First-principles data

Compound	Space group	System	Method	Remark	Result
SnPb₄Se₄Te	R3m	-	optPBE-vdW	-	mean atomic volume 31.0 Å^3/atom
manganese dichloride	P4/nbm	-	GGA-PBEsol	doubtful	hole effective mass mh* harmonically averaged over directions 3.281 m₀
CdZn₃PbO₆	R3m	-	SevenNet-l3i5 (machine-learned potential)	-	second-order elastic constant C44 31.51 GPa; νH 0.379; vL (polycrystal) 4.893 km s⁻¹; polycrystalline shear wave velocity 2.161 km s⁻¹; Debye temperature from elastic constants 303.8 K
SnPt2S3Se3	P3m1	-1.6% biaxial strain in the (0001) plane	rVV10	-	me* 0.48 m₀
Ti2Co3Ni2Al3	P4mm	+4.5% uniaxial strain along [100]	GGA-PBEsol	-	cell length c 14.57 angstrom; ρ 6.465 g/cm³; mean NN distance 2.490 angstrom; minimum first-shell coordination distance d_min of Ni 2.481 angstrom; distance from Ni to its farthest first-shell neighbor 2.962 angstrom; average lateral strain -1.714 %
TiWS₃Se	P3m1	-	LAK	doubtful: it includes the strain energy of another functional's geometry	E_form -0.99 eV/atom
NiTlTe	C2/m	-	r2SCAN+rVV10	-	mean atomic volume 24.1 Å^3/atom
Ta₂MoO₈	Cmm2	-	r²SCAN	doubtful: two programs disagree under PBEsol	spectral reflectance at 589 nm 20.61 %; index of refraction at 589 nm 2.663; imaginary part of the refractive index at 193 nm 1.143
Ca₂Cu₃PdGe₂P₂	C2	+1.6% biaxial strain in the (001) plane	r²SCAN	-	mean atomic volume 16.9 Å^3/atom
Li₂AgF₃	P3̄m1	at 3 GPa	EV93	doubtful	hole effective mass mh* harmonically averaged over directions 3.072 m₀
Sr₂NbN₃	C2/c	-	r²SCAN	doubtful	me* 1.01 m₀
LaPd2GeSb	P4/nmm	-	MACE-MPA-0 (machine-learned potential)	-	E_form -0.91 eV/atom